Computed values

crystal; symmetry; case; theory; work function [eV]
U4Zr5C9; P-3m1; (10-16) surface; r2SCAN; 2.65
TiAl2Ge; I-4m2; (111) face; LDA; 4.32
PbSn2Te4; R-3m; (0001) face; r2SCAN+rVV10; 5.07
Y5Si4; Pnma; (100) face; LDA; 3.49
Y2ZnAl3; Fmmm; (110) surface; r2SCAN; 3.63
Zr16Cd5Ga5N8; R3m; (0001) surface; r2SCAN; 4.29
Rh2ZnAl; Fm-3m; (331) surface; r2SCAN; 4.60
Sm2Pt3Ge5; Ibam; (021) face; r2SCAN; 4.24
SrZr2ON2; P-3m1; (0001) face; r2SCAN; 3.22
Fe3Co2B3; I-42m; (310) face; r2SCAN; 4.51
Ta6Ga2Ge9As; C2; (001) face; r2SCAN; 4.39
Co8TaSe18; R-3m; (0001) face, NM calculation; r2SCAN+rVV10; 5.57
ThZr5C2N4; P21/m; (001) face; r2SCAN; 2.17
Cu17O18; P-1; (001) face; r2SCAN+U+rVV10; 6.58
Ni2PtIn2Ga4; P-3m1; (0001) face, NM calculation; r2SCAN; 4.39
TaW2; P-3m1; (01-11) surface; r2SCAN; 4.77
Ti5Si3C; P63/mcm; (10-12) face; r2SCAN; 4.05
Hf3As2; Pnma; (100) face; r2SCAN; 4.02
Ru2ZnSn; Fm-3m; (110) surface; PBEsol; 4.71
Cu2CdO4; I41/a; (211) surface; r2SCAN+U+rVV10; 6.24
Zr2Si3; Pmma; (101) surface; r2SCAN; 4.14
Rh5Pd2; R-3m; (0001) face; PBEsol; 5.20
LiB3N; P21/c; (010) face; r2SCAN; 3.48
V5B6; I41/amd; (116) face; r2SCAN; 4.64